## Be2Zn3SSe4 (100) surface in I-4m2, 3.8-Å-thick slab
HISS results
theoretical smallest direct gap: 3.937 eV

## CsAuTeSe2 in C2/c
HSE06 results
theoretical smallest direct gap: 2.177 eV